GGA-PBEsol run on amorphous Si3N4 with 4.3 F and 4.3 NH per nm², band of the Si-N stretch of NH bonded to two Si (mixed with the Si-F stretch of F bonded to Si; one mode per cell), computational cell 1.2 nm² in area (remark: not checked against measurements; one small patch, and a learned potential made the glass; rough, from few k-points) finished: sum of the two in-plane components of the infrared intensity per cell = 400 km/mol